First-principles data

InGaO2, Cd_{In} center in a sheet, 25% Cd substitution | HSE06 hybrid DFT (remark: doubtful: differences from other cells or methods may come from unequal k-meshes, smearings or other settings) | computed widest gap in the density of states around E_F 0.963 eV | total magnetization of the cell 0.500 Bohr magnetons | maximum spin magnetic moment on a single atom 0.162 Bohr magnetons
HfZrWN3 (Imm2), (010) surface, 8.9 Å film | DFT-LDA | DOS within ~0.2 eV of E_F 0.378 states/eV per atom
WSiC2 (#156), neutral Va_{W} center (site 1 of 2), -0.5% biaxial strain in the (0001) plane of the ordered structure, 32-atom supercell, referenced to the pure elements | DFT (PBEsol) | formation energy 3.57 eV
(11-20) SnGeSi surface (#156), 8.3 Å layer with hydrogen surface passivation | optB86b-vdW | computed band gap 1.00 eV
(110) LaPtGe surface (#109), film 6.1 angstroms in thickness | DFT (PBE) | work function Φ 3.52 eV
(11-20) ilmenite-type MgSnO3 surface (#148), film 7.9 angstroms in thickness | DFT (PBE) | computed minimum direct band gap 1.316 eV
CoPtSi2 (#26) | PET-OMat-S (machine-learned potential) | formation energy from the elements -0.62 eV per atom
(11-20) CoCu surface (#187), film 7.5 angstroms in thickness | DFT (PBE) | surface energy 1.92 J m⁻²